{"formula": "Sc2O3", "sg": "R-3c", "case": "(0001) facet, 9.4 Å thick film", "xc": "DFT (PBEsol)", "average nearest-neighbor distance ⟨dNN⟩ [Å]": 2.022, "slab thickness between the outermost nuclei [Å]": 7.037, "shortest interatomic distance d_min [Å]": 1.945}
{"formula": "cubic WO3", "xc": "DFT (PBEsol)", "incompressibility [GPa]": 247, "expt.": "WO3 (P21/c): bulk modulus 27 GPa"}